First-principles data

formula, space group, case, theory, remark, result
SrAg₂SiSe₄, I222, p-type transport, r2SCAN+SOC, "The undoped crystal's own electrons and holes change the coefficient by 10 μV/K or more up to 10¹⁸ per cm³ at 900 K, and the second set's often at heavier doping and lower temperature too. Those values hang on the gap, and on giving electrons and holes the same relaxation time. r2SCAN usually makes a gap too narrow. HSE06 gives these bands a gap of 0.97 eV", maximum power factor per unit relaxation time (PF/τ) at 300 K 2.7 ×10¹⁰ W/(m K² s); maximum power factor per unit relaxation time (PF/τ) at 600 K 7.3 ×10¹⁰ W/(m K² s); maximum power factor per unit relaxation time (PF/τ) at 900 K 13 ×10¹⁰ W/(m K² s)
Y₃PO₃, C2/m, p-type transport, r2SCAN+SOC, -, "(PF/τ)_max (300 K, abs(S) ≥ 100 μV/K) 19 ×10¹⁰ W/(m K² s)"